Computed values

Formula, Space group, Case, Functional, Result
Cu2S4SiZn, "Pmn21, #31", temp. 300 K, DFT (r2SCAN), median mean free path of heat carriers 200 nm; κ-weighted median phonon speed 2.7 km/s; median relaxation time τ of the heat carriers 61 ps
Cs2ZrF6 (cesium zirconium fluoride), "P-3m1, #164", -, DFT (r2SCAN), largest ωLO among the polar modes 567 cm-1